DFT results

[r²SCAN+rVV10] LaSSeTl [P-6m2], fixed YTlSSe cell: computed band gap = 1.6 eV
[r²SCAN+SOC] CuMg2Sr [R3m]: computed band gap = 0.0 eV
[HSEsol] C2GeW4Zn [P-6m2]: computed band gap = 0.0 eV
[ωB97X] F2SeSr2 [I4/mmm]: computed band gap = 8.5 eV
[HSE] OsV [Pm-3m]: computed band gap = 0.0 eV
[HSE] Ga5HfY2 [I4mm]: computed band gap = 0.0 eV
[HSE] TiNiGa [P-62m], +1% biaxial strain in the (10-10) plane: computed band gap = 0.0 eV
[LDA] AsB4N2P [R3m], uniaxial strain ∥ [11-20]: +2.4% (remark: doubtful: the gap is so narrow that the bands may be crossed or inverted): computed band gap = 0.0 eV
[B1WC] Hf2PtSe4Te2 [Cm]: computed band gap = 0.8 eV
[GGA-PBEsol] Cd4Co [I4/m], +0.75% biaxial strain in the (001) plane: computed band gap = 0.0 eV
[HISS] Ni2AuSi [P4/mmm]: computed band gap = 0.0 eV
[r²SCAN+rVV10] N3Nb5V [Cm]: computed band gap = 0.0 eV